First-principles data

Calculations on the dissociation of adsorbed H<sub>2</sub>O into adsorbed OH and H on N(CH<sub>3</sub>)<sub>2</sub>-precovered Mo(110) (4.5 N(CH<sub>3</sub>)<sub>2</sub> per nm²) (in-plane cell area 1.12 nm²) with harmonic transition-state theory on rev-vdW-DF2 (remark: this method missed its lab check on clean surfaces' barriers; the layer rearranges into a higher form than its reference, and a lower one may exist; any barrier to entering the layer is left out) yield a log10 of the reactive sticking coefficient at 300 °C, neglecting site blocking by the layer of -2.7.

With harmonic transition-state theory on RPBE//rev-vdW-DF2, we obtain for Ru(acac)2(CO)<sub>2</sub>* → Ru(CH<sub>3</sub>C(O)CHC(CH<sub>2</sub>)O)(acac)(CO)<sub>2</sub>* + H* on Ru(0001)/NH (5.7 NH per nm²) (1.59 nm² cell, acac: acetylacetonate) (remark: any barrier to entering the layer is left out; may be too fast, as any rise to the separated fragments isn't counted) a log10 of the reactive sticking coefficient at 300 °C, neglecting site blocking by the layer of -20.0.

With harmonic transition-state theory on rev-vdW-DF2, we obtain for HCOOH(ads) → HCO(ads) + OH(ads) on Cp-precovered Ir(211) (1.6 (Cp) per nm²) (in-plane cell area 1.82 nm²) (remark: this method missed its lab check on clean surfaces' barriers; any barrier to entering the layer is left out) a log10 of the reactive sticking coefficient at 300 °C, neglecting site blocking by the layer of -0.1.

Calculations on Rh(acac)3(ads) → Rh(CH<sub>3</sub>C(O)CHC(CH<sub>2</sub>)O)(acac)2(ads) + H(ads) on B-precovered Rh(211) (11.2 B/nm²) (1.78 nm² cell, acac: acetylacetonate) with harmonic transition-state theory on optB88-vdW//rev-vdW-DF2 (remark: the same calculation in rev-vdW-DF2 missed its lab check on clean surfaces' barriers; may be too fast, as any rise to the separated fragments isn't counted) yield a base-10 logarithm of the reactive sticking coefficient at 300 °C of 0.0.

Calculations on the reaction Cu(hfac)(cod)* → Cu(cyclo[CH2CH2CHCHCH2CHCHCH])(hfac)* + H* on Al-terminated θ-CuAl2(001) precovered with 3.8 CH3 per nm² (1.83 nm² cell, cod: 1,5-cyclooctadiene, hfac: hexafluoroacetylacetonate) with harmonic transition-state theory on RPBE//rev-vdW-DF2 (remark: the surface itself rearranges; the search may have missed a lower arrangement of the layer; may be too fast, as any rise to the separated fragments isn't counted) yield a log10 of the reactive sticking coefficient at 300 °C, neglecting site blocking by the layer of -18.0.

With harmonic transition-state theory on RPBE//rev-vdW-DF2, we obtain for the reaction Al(C2H5)2(EtCp)* → Al(C2H5)(EtCp)* + C2H5* on Al-terminated NiAl(100) a base-10 logarithm of the reactive sticking coefficient at 300 °C of -4.6.

Calculations on dissociation of adsorbed SiH<sub>3</sub>CH<sub>3</sub> into adsorbed CH<sub>3</sub> and SiH<sub>3</sub> on the Si-terminated (112) surface of tetragonal MoSi<sub>2</sub> carrying 12.1 O atoms per nm² (in-plane cell area 1.24 nm²) with harmonic transition-state theory on rev-vdW-DF2 (remark: this method missed its lab check on clean surfaces' barriers; the layer has a lower arrangement that the search missed; the surface itself rearranges; may include a further rebuilding of the surface; only an estimate, as no saddle converged) yield a log10 of the reactive sticking coefficient at 300 °C, neglecting site blocking by the layer of -11.7.

With harmonic transition-state theory on rev-vdW-DF2, we obtain for the reaction Al(CH3CH(CH2)CH3)3* → Al(CH3CH(CH2)CH3)2* + CH3CH(CH2)CH3* on Al-terminated RuAl(100) precovered with 1.9 tmm per nm² (1.61 nm² cell, tmm: trimethylenemethane) (remark: this method missed its lab check on clean surfaces' barriers; any barrier to entering the layer is left out; may be too fast, as any rise to the separated fragments isn't counted) a log10 of the reactive sticking coefficient at 300 °C, neglecting site blocking by the layer of -5.7.